| Crystal | Space group | System | Functional | Remark | Result |
|---|---|---|---|---|---|
| MoSi2 | I4/mmm | Co migration by the vacancy mechanism, on Mo's site, paired with a vacancy of Mo | optB86b-vdW on r2SCAN geometries | not checked against measurements; an upper bound; a lower path may be missing; activation energies built on it missed their lab check | activation energy for migration within the (001) plane 5.73 eV; upper bound on the barrier to 3D long-range migration, Em 6.05 eV; highest saddle-point energy for solute jumps, relative to the most stable solute–vacancy pair 3.24 eV |
| polar orthorhombic (Pca21) HfO2 with Al on 3.12% of the cation sites, Sc on 3.12% of the cation sites and compensating vacancies on 1.56% of the O sites | - | stress-free, one quasi-random Hf30AlScO63 cell, single domain, axis 1 the long one and 3 along the polarization as counted from fluorite | r2SCAN+rVV10 | not checked against measurements | piezoelectric stress coefficient e33 -1.49 C m⁻²; piezoelectric stress coefficient e31 -1.34 C m⁻²; piezoelectric stress coefficient e32 -1.28 C m⁻²; piezoelectric stress coefficient e15 -0.15 C m⁻²; piezoelectric stress coefficient e24 0.59 C m⁻² |
| CoSi2 film grown by thermal ALD from sequential Co2(CO)8 and Si2H6 exposures, in that order, on Co/Si-terminated CoSi2(110) | - | doses: 10 Pa for 2 s then 100 Pa for 10 s, with 5 s purges | a mean-field microkinetic model on RPBE//rev-vdW-DF2 (worse than guessing on published processes) | this model missed its lab check; growth from the precursor alone may be false; the model has no sink for the precursor's carbon, so any that stays limits growth; the window has gaps; a dose's limit may be the assumed depth at some temperatures | minimum temperature of the ALD window, scanned from 50 to 400 °C 75 °C |
| amorphous Si2N2O with 1.7 NH2, 3.4 OH and 3.4 NH per nm² | - | etch step (*O)SiF3 + HCl(g) → *OH + SiClF3(g) (HCl breaking the last Si-O back bond; once the site has reacted with 2 HF; the site also has a dative bond to *NH2), at the Si that starts bonded to F at 1.64, F at 1.64, F at 1.67, N at 1.75 and O at 1.77 Å, whose 1.77 Å bond breaks, 1.18 nm² cell | RPBE//r2SCAN+rVV10 | not checked against measurements; its edge-sharing tetrahedra may be unusually reactive; one patch of a glass that a learned potential made; one site of one small amorphous model; the reference surface relaxed to a lower form; the surface is metastable, as it has a lower form | reaction energy from separated reactants to separated products -0.78 eV |
| Al adatom on Ir(110) | - | - | PBEsol | the same calculation in r2SCAN+rVV10 missed its lab check on barriers | adatom migration barrier for hopping in the most favorable direction 0.321 eV; activation energy for surface diffusion by hopping, second-lowest-barrier direction 1.369 eV; activation energy for adatom exchange with a surface atom 1.045 eV |
| Sr and Si co-doped wurtzite GaN (25% and 25% of cation sites, respectively) | - | zero stress, one Ga24Sr12Si12N48 special quasirandom structure (SQS), single-domain | HSE06 | the same calculation in r2SCAN+rVV10 missed its lab check | d31 piezoelectric coefficient -2.1 pm/V; d15 piezoelectric coefficient 0.0 pm/V |
| a-GaZnO (Ga:Zn = 1:5) | - | O atom (bonded to 4 Zn; to 5 Zn without the defect; 1.98 Å from the defect) at an O vacancy (charge +2; the missing O was bonded to 4 Zn; nearest metals Zn at 2.0 Å, Zn at 2.2 Å, Zn at 2.6 Å, Zn at 2.9 Å and Zn at 3.3 Å) | LAK on r2SCAN geometries | such values missed their lab check; a learned potential made the glass | nuclear quadrupole coupling constant C_Q of ¹⁷O 2.07 MHz |
| BaZrO3 (barium zirconium oxide) | Pm-3m | cubic perovskite, uniaxial tension along [111], lateral stresses relaxed | r2SCAN | past the first instability in r2SCAN | tensile Cauchy stress σ at a strain of 37.5% 51.0 GPa; tensile Cauchy stress σ at a strain of 40% 52.4 GPa; tensile Cauchy stress σ at a strain of 42.5% 53.6 GPa; tensile Cauchy stress σ at a strain of 45% 54.5 GPa; tensile Cauchy stress σ at a strain of 47.5% 55.2 GPa; tensile Cauchy stress σ at a strain of 50% 55.5 GPa |
| InGaZnO4 in the amorphous state | - | reaction In-O + NH3 → In-NH2 + H-O of one molecule with one In-O bond, one representative scissile bond (2.19 Å), attacked In centre bound to 6 O, leaving-group O bound to 4 In at 108°, 112° and 139° to the scissile bond | r2SCAN on r2SCAN+rVV10 geometries | not checked against measurements; a learned potential made the glass; the search is unsure in glasses with a metal | pre-reactive complex energy relative to the separated reactants (free molecule and empty glass) 1.44 eV |
| product complex of the vapor-phase ligand redistribution NbH3Cl2 + AlH3 → NbH4Cl + AlH2Cl | - | singlet spin state | PBE0-D3(BJ)//ωB97X-D3(BJ) | not checked against measurements | enthalpy at 298 K with respect to the infinitely separated reactants -150.2 kJ/mol |
| OH,H-passivated AlN(10-10) (1 OH per outermost Al, 1 H per outermost N) | - | recoil ejection of N from the surface, 0.93 nm² slab at 0 K, N launched along the outward normal from 3.08 Å below the top atom, 4 bonds to substrate Al | r2SCAN | on a coarse k-mesh that may miss the band edges | theoretical slab band gap before the recoil 5.14 eV |
| the reaction Al(CH3)3* → Al(CH3)2* + CH3* on Al-terminated Al3Ti(110) precovered with 17.1 Al per nm² | - | 1.4 nm² cell | optB88-vdW//rev-vdW-DF2 | the same calculation in rev-vdW-DF2 missed its lab check on clean surfaces' barriers; the surface itself rearranges | energy barrier for the surface reaction from the adsorbed initial state 0.12 eV; transition-state energy relative to the separately adsorbed products 0.11 eV; saddle-point energy with respect to the gaseous reactant -0.68 eV |
| Mo(CH2CHCHCH2) adsorbed on Mo(110) precovered with 8.0 O per nm² | - | 1.12 nm² cell | RPBE//rev-vdW-DF2 | the same calculation in rev-vdW-DF2 missed its lab check on clean surfaces; it binds differently on the clean surface | change in E_ads with respect to the pristine surface (positive = less strongly bound) 1.20 eV |
| pyridine adsorbed on fluorinated rutile GeO2(110), with 5.6 terminal F and 5.6 bridging F per nm² | - | intact molecule, surface coverage 0.93 nm^-2 | HSE06-D3//r2SCAN+rVV10 | not checked against measurements; the gap nearly closes, so it's sensitive to the cell and method; depends on the slab's thickness | adsorption energy (negative if bound) -0.54 eV |
| a-In–Ga–Zn–O with cation ratio In:Ga:Zn = 1:1:2 | - | Ga atom (neighbours O at 1.82, 1.85, 1.85 and 1.87 Å; nearest metal Ga at 3.06 Å), pristine, quenched model 7 | r2SCAN ΔSCF | not checked against measurements; a learned potential made the glass | Ga 2p core-level binding energy shift relative to the Ga average in the defect-free film -0.02 eV |
| hydroxyl-terminated hexagonal La2O3(0001) with a surface OH density of 10.0 nm⁻² | - | C atom (bonded to H and 2 C) of intact adsorbed hexafluoroacetylacetone (enol), surface coverage 0.83 nm⁻² | r2SCAN on r2SCAN+rVV10 geometries | one of several forms of this termination; the surface is metastable, as it has a lower form; a bond of the surface opens; a little less sure, as it converged slowly | Bader charge of C with the core hole (hole charge included) -1.20 e; ΔN_Bader of the adsorbate (core-hole state minus ground state, overestimates charge transfer) 0.17 |
| gaseous SiH2(NHtBu) | - | name: (tert-butylamido)dihydridosilicon | binary-encounter-Bethe (BEB) theory on Hartree-Fock orbitals with an ωB97M-V threshold | this method missed its lab check | σ_max (total electron-impact ionization) 16.7 Å² |
| NiSi (nickel silicide) | Pnma | Ge_Si–C_Ni pair with C off-center, MnP-type structure, 96-site supercell, pair separation 4.18 Å, lattice-site separation 3.48 Å, no shared host neighbors, C coordinated by 4 Si and 1 Ni | r2SCAN | not checked against measurements; may include binding to the vacancy beside C | pair binding energy (positive when binding is favorable) -0.022 eV |
| a-In–Ga–Zn–O with cation ratio In:Ga:Zn = 2:3:1 | - | O atom (bonded to 2 In and 2 Ga; 3.51 Å from the defect) at interstitial H (charge +1; as a hydroxyl; nearest metals Ga at 2.4 Å, Ga at 2.5 Å, Ga at 2.6 Å, In at 2.8 Å and Zn at 2.8 Å) | r2SCAN | not checked against measurements; a learned potential made the glass; without the cell's charged background, about 0.2 eV higher per unit of positive charge; with the core hole its sign may differ | initial-state O 1s binding energy relative to the average for oxygen in the defect-free film 0.22 eV; initial-state O 1s core-level binding energy shift relative to the same atom in the defect-free structure 0.01 eV |
| perovskite BaZrO3 with 2 La for Ba and 1 Ba vacancy in 8 formula units | - | lowest arrangement found, stress-free, space group Pm, pseudocubic axes a ≤ b ≤ c | LDA | the same calculation in PBEsol on the r2SCAN+rVV10 structure missed its lab check | ε∞ along a 4.89; b-axis optical permittivity 4.90; high-frequency dielectric constant along c 4.95 |
| monoclinic ZrO2 | - | substitutional Ti impurity at the Zr site, charge state -1, total spin 1/2, approximate point group C1 | r2SCAN on HSE06 geometries | - | total spin-up minus spin-down population of the O atoms 0.08 electrons; total spin-up minus spin-down population of the Ti atoms 0.87 electrons; total spin-up minus spin-down population of the Zr atoms 0.05 electrons |
| a-InZnO (In:Zn = 1:1) | - | O atom (bonded to 1 In and 3 Zn; 2.95 Å from the defect) at an O vacancy holding one H (charge -1; as H on metal; the missing O was bonded to 1 In and 2 Zn; nearest metals Zn at 1.7 Å, Zn at 1.9 Å, In at 2.1 Å, Zn at 3.3 Å and Zn at 3.5 Å) | LAK on r2SCAN geometries | such values missed their lab check; a learned potential made the glass; it may ionize in a larger cell; metals trap two of the electrons, and in HSE06 such forms are almost never as stable as charge +1 | nuclear quadrupole coupling constant C_Q of ¹⁷O -2.04 MHz |
| near-interface C_O plus H in an a-SiO2/a-InGaZnO4 stack | - | distance from interface 2 into the amorphous InGaZnO4: 2.5 Å | HSE06 | one site in one model; the passivant doesn't stay bonded at the defect; its depth differs with its charge | total spin moment in charge state +5 0.00 Bohr magnetons |
| SiHCl3* → SiHCl2* + Cl* step on a CoSi(100) slab with Co/Si termination and 3.2 Me-amd per nm² already adsorbed | - | 1.56 nm² cell, Me-amd: N,N'-dimethylacetamidinate | RPBE//rev-vdW-DF2 | not checked against measurements; the layer rearranges into a lower form than its reference; the layer has a lower arrangement that the search missed | reaction energy at infinite separation of the adsorbed species 1.10 eV |